[PBEsol] TaSn2Sc3Ca3O14 (space group No. 150): mean atomic volume = 13.8 Å^3/atom
[r2SCAN] GaScY2N4 (space group No. 25): mean atomic volume = 12.7 Å^3/atom
[HSE06] Ta3PbC (space group Cmcm): mean atomic volume = 16.9 Å^3/atom
[WC] Ga3BP4 (space group No. 38): mean atomic volume = 18.1 Å^3/atom
[r2SCAN] In4N2AsSb (space group No. 115), uniaxial [100] strain of +1.5%: mean atomic volume = 22.7 Å^3/atom
[LDA] SnCoTiLi (space group No. 216): mean atomic volume = 13.3 Å^3/atom
[SOGGA] Co4WNb5 (space group No. 123): mean atomic volume = 14.2 Å^3/atom
[HSE06] AlO (aluminum monoxide) (space group No. 44): mean atomic volume = 14.6 Å^3/atom
[PBEsol] W2Co3NiSi6 (space group R3m): mean atomic volume = 13.3 Å^3/atom
[PET-OMAD-S (machine-learned potential)] Al2In5N3As4 (space group No. 160): mean atomic volume = 20.8 Å^3/atom
[MACE-MPA-0 (machine-learned potential)] Al4NiCoRu2 (space group No. 123): mean atomic volume = 12.8 Å^3/atom
[GAM] ordered Hg0.25Zn0.75S (space group No. 160): mean atomic volume = 22.4 Å^3/atom